Simulation summary

[r2SCAN+rVV10] W(CO)6 adsorbed on hydroxylated m-HfO2(001), 7.6 bridging OH nm⁻², non-dissociative adsorption, θ = 0.95 nm⁻²: shortest O(adsorbate)-Hf(surface) bond length = 3.03 Å, min. d(H···O), H-bond with surface O-H as the donor = 2.26 Å, largest change in W-C bond length on adsorption = -0.022 Å
[r2SCAN on HSE06 geometries] m-zirconia, complex formed by an aluminum dopant on a zirconium site and a tantalum dopant on a zirconium site, charge +1, spin 1/2, about C1 symmetry, nucleus: Zr with 7 O at 2.04 to 2.31 Å, 2.31 Å from the atom with the most spin (remark: a lower, rearranged state exists; the isotropic part is numerically unsure by about 3 MHz; the isotropic part lacks core polarization; in a test radical the isotropic part was over 25% off the all-electron value): a_iso(⁹¹Zr) = 8.76 MHz
[r2SCAN+rVV10] (2×1)-reconstructed Si(100) surface with each dimer atom capped by one F, surface Si atom (bonded to F and 2 Si, and to C of the adsorbate; 1.4 Å below the adsorbate-free surface's top heavy atom; one of 2 alike) beside reacted C2H4 (inserted into a surface Si-Si bond), coverage 0.85 × 10¹⁴ cm⁻² (remark: other products may be lower): d(Si–F) = 1.62 Å, length of the shortest silicon–silicon bond = 2.35 Å, maximum bond distance r_max(Si–Si) = 2.36 Å, bond length between surface Si and adsorbate C = 1.88 Å
[DFT-HSE06] quartz (silica) in P3_221, technetium dopant on a silicon site, μ_tot(q = 0) = 3 μB, μ_tot(q = -1) = 4 μB (remark: from an extrapolated curve; such barriers missed their lab check, and real ones can be far lower): classical electron-capture energy barrier from the crossing of the configuration-coordinate curves, initial charge 0 = 0.46 eV, classical hole capture barrier at charge -1 from the configuration coordinate diagram = 2.10 eV
[DFT-r2SCAN] N-vacancy center plus extra H in the near-interface region of the Si2N2O/Si(001) structure, 0.2 Å on the silicon side of interface no. 1 (remark: one site in one model; one charge is only metastable; the passivant doesn't stay bonded at the defect; the defect moves or rebonds away from this site; includes a wider rearrangement of the stack; its depth differs with its charge; the same calculation in HSE06 missed its lab check): (+2/0) charge transition level above the Si VBM = -0.50 eV
[DFT-r2SCAN] indium zinc oxide (amorphous, 5 In per 1 Zn), O atom (bonded to 4 In; 3.29 Å from the defect) at interstitial H (charge -1; as H on metal; nearest metals In at 1.9 Å, In at 2.0 Å, In at 2.9 Å, Zn at 3.1 Å and Zn at 3.4 Å) (remark: such values missed their lab check; a learned potential made the glass; usually not the lowest form at this charge): C_Q(¹⁷O) = 2.70 MHz, EFG asymmetry parameter η = 0.22
[RPBE-D3(0) on r2SCAN+rVV10 geometries] one Se atom on free-standing graphene with a divacancy rebuilt as three pentagons and three heptagons (remark: r2SCAN+rVV10 missed the one such barrier measured; bonds of the sheet break open; the atom probably desorbs more easily than it passes; partly strain, at r2SCAN+rVV10's lattice constant): ΔE‡ for passage through the sheet (from the landing site) = 4.90 eV
[DFT-PBEsol] ruthenium (Ru) in P6_3/mmc, randomly placed Hf atoms on Ru sites, 12.0 defects per 100 lattice sites: smallest nearest-neighbour separation between hafnium atoms = 2.79 Å, smallest separation between any hafnium atom and its nearest ruthenium neighbour = 2.56 Å, smallest nearest-neighbour separation between ruthenium atoms = 2.53 Å
[r2SCAN on HSE06 geometries] gallium phosphide (GaP), complex formed by an oxygen dopant on a phosphorus site and a silicon dopant on a gallium site, charge -1, spin 1/2, about C1 symmetry, nucleus: Ga with 4 P at 2.37 to 2.39 Å, 4.25 Å from the atom with the most spin (remark: this charge is never the stable one): spin density integrated over the atom's Voronoi cell = 0.030 electrons
[LAK on r2SCAN geometries] indium gallium oxide (amorphous, 1 In per 2 Ga), Ga atom (bonded to 4 O at 1.85 to 1.88 Å) (the higher in coupling of 2 such), defect-free, melt-quenched sample 3 (remark: such values missed their lab check; a learned potential made the glass): C_Q (e²qQ/h) of ⁷¹Ga = 16.5 MHz
[DFT-r2SCAN] S-doped 3C-SiC (F-43m) with 6.25% of the Si sites substituted (3.0×10²¹ cm⁻³), neutral dopants in a periodic supercell, lattice constants fixed at the undoped r2SCAN values, 3m site symmetry (remark: not checked against measurements; another form is close in energy, and other methods may prefer it): interatomic distance from S averaged over its first nearest neighbors (1NN) = 1.992 Å, distance from S to its closest neighboring atom = 1.808 Å, longest bond length around S = 2.543 Å, S displacement from the substitutional site = 0.55 Å, mean nearest-neighbour distance at the substitution site in the pristine host = 1.887 Å, mean Δa/a0 (free cell) = 0.194 %
[rev-vdW-DF2] Ni(CO) at Ni-terminated Ni2Si(100) (δ phase, b < a < c axis convention) precovered by 5.7 CO per nm², cell cross-section 1.05 nm^2: net charge of the adsorbed species by Bader analysis = -0.10 e, adsorbate-induced work function change = 0.08 eV, highest harmonic vibrational frequency of the adsorbate = 2026 cm⁻¹
[RPBE//r2SCAN+rVV10] α-AlF3(01-12) at its sixfold site, reaction Al* + 3 F* + 2 Htfac(g) → Al vacancy + AlF(tfac)2(g) + 2 HF(g) (tfac = trifluoroacetylacetonate) at a top Al atom (originally bonded to 6 F), 1.92 nm² cell (remark: r2SCAN+rVV10 missed its lab check on which materials etch): energy change of the overall reaction per etched atom = 2.87 eV
[DFT-HSE06] near-interfacial V_Ge center in a GeO2-on-Ge(001) stack, 7.9 Å into the Ge from interface 1, at a site bonded to 4 Ge (remark: one site in one model; one charge is only metastable; not converged with the cell's size; this method missed its lab check): vertical charge transition level above the Ge VBM (charge +1 → 0) = -0.19 eV, Franck-Condon relaxation energy in charge state 0 after the vertical transition from +1 = 0.17 eV, ΔQ (+1/0) = 4.7 amu^½ Å
[DFT-PBEsol] tantalum (Ta) in Im-3m, Y on Ta's site at the 1/2⟨111⟩ screw dislocation, slip vector 1/2⟨111⟩, line sense along ⟨111⟩, one defect per 8.5 Å of dislocation length (remark: the same calculation in r2SCAN missed its lab check): defect–dislocation interaction energy, with attraction counted as positive = 0.42 eV
[DFT-PBEsol] migration of Sn atoms through the bulk rhodium lattice (remark: the same calculation in r2SCAN missed its lab check): activation energy for diffusion (including any defect formation energy) = 3.75 eV
[DFT-HSE06] N_O substitutional defect near the Al2SiO5/GaN(0001) interface, amorphous Al2SiO5 side of interface 1, 0.8 Å in, GaN Ga face (0001), bonded to 2 Al + 1 Ga (remark: one site in one model; a metastable level; not converged with the cell's size; this method missed its lab check): vertical charge transition level above the GaN VBM (charge +2 → +1) = 3.11 eV, Franck-Condon relaxation energy in charge state +1 after the vertical transition from +2 = 1.37 eV, vertical charge transition level above the GaN VBM (charge +1 → +2) = 0.31 eV, Franck-Condon relaxation energy in charge state +2 after the vertical transition from +1 = 1.42 eV, ΔQ (+2/+1) = 2.9 amu^½ Å
[rev-vdW-DF2//r2SCAN+rVV10] bare wurtzite ZnO(10-10), reaction ZrCl4 → ZrCl3* + Cl* (dissociative adsorption), slab area 1.34 nm² per cell (remark: not checked against measurements): reactant adsorption energy (negative if bound) = -3.61 eV, reaction energy ΔE (separated reactants → product) = -3.32 eV
[DD-PBE0 on HSE06 geometries] hexagonal lanthanum oxide, complex formed by an aluminum dopant on a lanthanum site and a zirconium dopant on a lanthanum site, charge 0, spin 1/2, about Cs symmetry, nucleus: La with 7 O at 2.39 to 2.74 Å, 3.54 Å from the atom with the most spin, mean of 2 alike (remark: hardly checked against measurements for such a metal; this charge is never the stable one; the isotropic part lacks core polarization): isotropic HFCC for lanthanum-139 = -0.08 MHz, anisotropic ¹³⁹La hyperfine coupling constant b (A∥ = a + 2b) = 3.82 MHz
[ωB97M-V/SMD//B3LYP-D4 with no outer waters] Au(C2H3N3)2(H2O)2³⁺ (aq), square planar, singlet, ligand bound by 2 ring N, protonated at ring N ×2; ligand, in any protonation state: 1,2,4-triazole: Au–N(ring) WBI = 0.50, Au–Ow Wiberg bond index (min) = 0.32, WBI_max(Au–OH₂) = 0.34
[r2SCAN+rVV10] short-circuited NiSi2(111)/wz-Al0.86B0.14N(0001)/NiSi2(111) heterostructure with each electrode terminated by its Si plane, 8 cation planes thick, ordered alloy (minority cations in zigzag chains), epitaxially strained fluorite-structure NiSi2, ideally abrupt interfaces, single polar domain (remark: not checked against measurements; the electrode is strained by up to 5.8%; an electrode reconstructed): polarization along the film normal for the mid-film geometry at zero electric field, with respect to the layered hexagonal structure = 140.7 μC cm⁻², electric displacement D at the film center = 142.5 μC cm⁻², out-of-plane strain ε33 at the film's midplane (reference: bulk at the same in-plane lattice) = 0.2 %
[HSE06 on r2SCAN geometries] amorphous InGaZnO4 of low density (5.53 g/cm³), O atom (neighbours Ga at 1.83 Å (which has 4 O), Zn at 2.05 Å (4 O), In at 2.31 Å (4 O), In at 2.60 Å (6 O); 3.31 Å from the defect) at an O vacancy holding one H (charge 0; as H on metal; the missing O was bonded to 2 In and 1 Ga; nearest metals In at 1.7 Å, In at 2.1 Å, Ga at 2.9 Å, Zn at 3.0 Å and Ga at 3.1 Å) (remark: not checked against measurements; a learned potential made the glass; it may ionize in a larger cell; this form is never the stable one in HSE06): oxygen-17 isotropic hyperfine coupling (HFC) = -56.4 MHz, smallest-magnitude principal component of the oxygen-17 hyperfine interaction = -48.0 MHz, principal ¹⁷O hyperfine coupling constant of intermediate magnitude = -48.1 MHz, principal value of A(¹⁷O) with the largest magnitude = -73.3 MHz
[optB88-vdW on rev-vdW-DF2 geometries] adsorbate-free Ir(111) surface, ordered monolayer of the amine C4H11N (R-NH2 → RNH2*, R = butyl) (remark: this kind of calculation missed its lab check): surface coverage that minimizes the energy per molecule (out of 3.93, 4.49 and 5.24) = 3.93 molecules/nm²
[ωB97X-D3(BJ)] gaseous NiH(iPr-amd), name: (N,N'-diisopropylacetamidinato)hydridonickel: center-to-ligand Ni-H separation = 1.547 Å, smallest nickel–nitrogen internuclear separation (central atom to ligand) = 1.957 Å, maximum centre-to-ligand Ni–N distance = 2.022 Å, smallest angle between Ni–H and Ni–N bonds at the same Ni atom = 120 deg, maximum H–Ni–N valence angle = 151 deg, nitrogen–nickel–nitrogen angle = 67 deg